B1 magnesia, B–vacancy defect pair (B_Mg–V_Mg), q = -1, point group Cs by r2SCAN → mean separation of the defect's boron atom from 2 neighbouring oxygen atoms 1.387 Å, total magnetic moment (spin contribution) 0 μB